First-principles data

Task: estimate the r²SCAN result for the (10-4) surface of ZnGaAl2SiN5 [P21].
Answer: specific surface energy 2.16 J/m²